Computed values

monoclinic HfO2 (P21/c), S on O's site next to Si on Hf's site, charge 0, at a 4-fold site of O, C1 symmetry
functional: PBEsol at r2SCAN's lattice
average distance between the defect Si atom and 2 neighboring O atoms: 1.693 Å